Calculated properties

Crystal; Case; Method; Remark; Energy of the initial state relative to the neutral site alone and HCl in the gas [eV]; Energy of the transition state relative to the neutral site alone and HCl in the gas [eV]; Energy of the final state relative to the neutral site alone and HCl in the gas [eV]
near-interface V_O, SiO2 on Si-strained Si0.75Ge0.25(001); 2.0 Å into the amorphous SiO2 from interface 1, total charge 0, reaction: Si-Si + HCl → Si-Cl + H-Si; RPBE; "one path at one site in one model; may include a change elsewhere in the stack; not checked against measurements"; 1.45; 2.46; 0.58